the (011) orthorhombic CaCu₅In surface (space group Pnma) was studied in the study of adsorption in HSE06 (starting from r²SCAN's structures), where its adsorption energy of COOH by HSE06 equals -1.69 eV, its adsorption energy of HCOO by HSE06 equals -2.74 eV and its adsorption energy of COOH less that of HCOO by HSE06 equals 1.050 eV.